First-principles data

clean (110) surface of RuAl, surface Ru atom (bonded to 6 Al and 4 Ru, and to O of the adsorbate; 0.1 Å above the adsorbate-free surface's top heavy atom; one of 4 alike) beside intact adsorbed RuO4, adsorption density 1.00 nm⁻² by PBEsol ΔSCF on r2SCAN+rVV10 geometries (remark: its lab check passed, but had no case like this; partly dissociated, with a bond stretched by over 18%; at best metastable, as a reacted form is lower) → E_B(Ru 3d5/2) − E_B(substrate Ru 3d5/2) 0.26 eV